r2SCAN meta-GGA predicts that (Sc, H)-codoped Pbcn Hf0.5Zr0.5O2 with 3.12% of the cations replaced by Sc and 1.56% of the anions by H (cell and ions relaxed to zero stress, single Zr16Hf15ScO63H SQS cell) (remark: not checked against measurements) has an energy referenced to the polar Pca21 structure of 54.5 meV per formula unit.
DFT (PBEsol) gives (Ca, W):ZrO2, antipolar orthorhombic Pbca, Ca/(all cations) = 6.25%, W/(all cations) = 6.25% (cell and ions relaxed to zero stress, single Zr28Ca2W2O64 SQS cell) (remark: not checked against measurements) an energy referenced to the polar Pca21 structure of -10.2 meV per formula unit.
r²SCAN+rVV10 gives (Sr, Nb):HfO2, antipolar orthorhombic Pbca, Sr/(all cations) = 6.25%, Nb/(all cations) = 12.5% (cell and ions relaxed to zero stress, single Hf26Nb4Sr2O64 SQS cell) (remark: not checked against measurements) an energy referenced to the polar Pca21 structure of -17.6 meV per formula unit.
DFT (PBEsol) gives (Mg, Ta):Hf0.5Zr0.5O2, antipolar orthorhombic Pbca, Mg/(all cations) = 3.12%, Ta/(all cations) = 6.25% (cell and ions relaxed to zero stress, single Zr15Hf14Ta2MgO64 SQS cell) (remark: not checked against measurements) an energy referenced to the polar Pca21 structure of -13.7 meV per formula unit.
r2SCAN meta-GGA predicts that monoclinic HfO2, space group P21/c, anion-doped with carbon (1.56% of anion sites) and containing 1.56% compensating oxygen vacancies (Hf32CO62 supercell, zero stress) (remark: not checked against measurements) has an energy referenced to the polar Pca21 structure of -74.2 meV per formula unit.
r²SCAN+rVV10 gives tetragonal (P42/nmc) Hf0.5Zr0.5O2 with Se on 1.56% of the anion sites (cell and ions relaxed to zero stress, single Hf16Zr16O63Se SQS cell) (remark: this method missed its lab check; the tetragonal cell is distorted, and is tetragonal only on average) an energy referenced to the polar Pca21 structure of 53.5 meV per formula unit.
r²SCAN+rVV10 gives Cr-doped Pbcn HfO2 (12.5 cat.% Cr) with compensating O vacancies on 3.12% of O sites (cell and ions relaxed to zero stress, single Hf28Cr4O62 SQS cell) (remark: not checked against measurements) an energy referenced to the polar Pca21 structure of 40.7 meV per formula unit.
HSE06 on r²SCAN+rVV10 geometries predicts that scandium and tungsten co-doped tetragonal-phase HfO2 (P42/nmc), at 12.5% and 6.25% of cation sites, respectively (cell and ions relaxed to zero stress, single Hf26Sc4W2O64 SQS cell) (remark: the same calculation in r2SCAN+rVV10 missed its lab check; the tetragonal cell is distorted, and is tetragonal only on average) has an energy referenced to the polar Pca21 structure of 20.6 meV per formula unit.
r2SCAN meta-GGA predicts that HfO2 in the orthorhombic Pbcn structure with 3.12% Al and 3.12% V substitution on the cation sublattice (cell and ions relaxed to zero stress, single Hf30AlVO64 SQS cell) (remark: not checked against measurements) has an energy referenced to the polar Pca21 structure of -8.2 meV per formula unit.
DFT-LDA predicts that (Ge, Ce):Hf0.5Zr0.5O2, antipolar orthorhombic Pbca, Ge/(all cations) = 3.12%, Ce/(all cations) = 3.12% (cell and ions relaxed to zero stress, single Hf15Zr15GeCeO64 SQS cell) (remark: not checked against measurements) has an energy referenced to the polar Pca21 structure of -1.4 meV per formula unit.
HSE06 on r²SCAN+rVV10 geometries gives tetragonal (P42/nmc) Hf0.5Zr0.5O2 with Se on 6.25% of the anion sites (cell and ions relaxed to zero stress, single Hf16Zr16O60Se4 SQS cell) (remark: the same calculation in r2SCAN+rVV10 missed its lab check; the tetragonal cell is distorted, and is tetragonal only on average) an energy referenced to the polar Pca21 structure of 24.7 meV per formula unit.
r2SCAN meta-GGA gives tetragonal (P42/nmc) ZrO2 with La on 12.5% of the cation sites and Mo on 6.25% of the cation sites (stress-free, one quasi-random Zr26La4Mo2O64 cell) (remark: the same calculation in r2SCAN+rVV10 missed its lab check; the tetragonal cell is distorted, and is tetragonal only on average) an energy referenced to the polar Pca21 structure of -34.2 meV per formula unit.
r2SCAN meta-GGA gives calcium and tantalum co-doped tetragonal-phase Hf0.5Zr0.5O2 (P42/nmc), at 3.12% and 6.25% of cation sites, respectively (cell and ions relaxed to zero stress, single Zr15Hf14Ta2CaO64 SQS cell) (remark: the same calculation in r2SCAN+rVV10 missed its lab check; the tetragonal cell is distorted, and is tetragonal only on average) an energy referenced to the polar Pca21 structure of 41.2 meV per formula unit.
DFT (PBEsol) predicts that antipolar orthorhombic (Pbca) HfO2 with Y on 6.25% of the cation sites and compensating vacancies on 1.56% of the O sites, with the dopants filling adjacent cation planes in turn, normal to the polar phase's c axis (stress-free, Hf30Y2O63 cell) (remark: not checked against measurements) has an energy referenced to the polar Pca21 structure of -15.6 meV per formula unit.
r²SCAN+rVV10 predicts that lanthanum and molybdenum co-doped ZrO2, monoclinic P21/c polymorph, 6.25% and 3.12% of cation sites respectively (cell and ions relaxed to zero stress, single Zr29La2MoO64 SQS cell) (remark: not checked against measurements) has an energy referenced to the polar Pca21 structure of -13.7 meV per formula unit.
DFT-LDA gives t-ZrO2:Pr (P42/nmc) with 6.25% Pr on the cation sublattice and 1.56% charge-compensating V_O on the O sublattice (cell and ions relaxed to zero stress, single Zr30Pr2O63 SQS cell) (remark: the same calculation in r2SCAN+rVV10 missed its lab check) an energy referenced to the polar Pca21 structure of -16.9 meV per formula unit.
DFT (PBEsol) predicts that antipolar orthorhombic (Pbca) ZrO2 with Al on 6.25% of the cation sites and compensating vacancies on 1.56% of the O sites, with the dopants filling adjacent cation planes in turn, normal to the polar phase's b axis (stress-free, Zr30Al2O63 cell) (remark: not checked against measurements) has an energy referenced to the polar Pca21 structure of 2.7 meV per formula unit.
r2SCAN meta-GGA gives HfO2 in the orthorhombic Pbcn structure with 3.12% Sr and 6.25% Nb substitution on the cation sublattice (cell and ions relaxed to zero stress, single Hf29Nb2SrO64 SQS cell) (remark: not checked against measurements) an energy referenced to the polar Pca21 structure of 15.9 meV per formula unit.
HSE06 on r²SCAN+rVV10 geometries predicts that t-HfO2:Ag (P42/nmc) with 6.25% Ag on the cation sublattice and 4.69% charge-compensating V_O on the O sublattice (cell and ions relaxed to zero stress, single Hf30Ag2O61 SQS cell) (remark: the same calculation in r2SCAN+rVV10 missed its lab check; the tetragonal cell is distorted, and is tetragonal only on average) has an energy referenced to the polar Pca21 structure of -22.6 meV per formula unit.
r2SCAN meta-GGA predicts that P42/nmc tetragonal Hf0.5Zr0.5O2:(Y,F), Y on 3.12% of cation sites, F on 1.56% of anion sites (cell and ions relaxed to zero stress, single Zr16Hf15YO63F SQS cell) (remark: the same calculation in r2SCAN+rVV10 missed its lab check) has an energy referenced to the polar Pca21 structure of 54.9 meV per formula unit.
HSE06 on r²SCAN+rVV10 geometries gives the antipolar Pbca polymorph of HfO2 co-substituted with aluminum (12.5% of metal sites) and silicon (6.25% of metal sites) and compensated by oxygen vacancies (3.12% of oxygen sites) (cell and ions relaxed to zero stress, single Hf26Al4Si2O62 SQS cell) (remark: not checked against measurements) an energy referenced to the polar Pca21 structure of -6.7 meV per formula unit.
r²SCAN+rVV10 gives aluminum and vanadium co-doped tetragonal-phase ZrO2 (P42/nmc), at 3.12% and 3.12% of cation sites, respectively (cell and ions relaxed to zero stress, single Zr30AlVO64 SQS cell) (remark: this method missed its lab check) an energy referenced to the polar Pca21 structure of -8.5 meV per formula unit.
HSE06 on r²SCAN+rVV10 geometries predicts that monoclinic (P21/c) ZrO2 with Mg on 3.12% of the cation sites and Nb on 6.25% of the cation sites (stress-free, one quasi-random Zr29Nb2MgO64 cell) (remark: not checked against measurements) has an energy referenced to the polar Pca21 structure of -59.6 meV per formula unit.
HSE06 on r²SCAN+rVV10 geometries gives non-polar orthorhombic (Pbcn) HfO2 with Mg on 6.25% of the cation sites and Ta on 12.5% of the cation sites (stress-free, one quasi-random Hf26Ta4Mg2O64 cell) (remark: not checked against measurements) an energy referenced to the polar Pca21 structure of -21.2 meV per formula unit.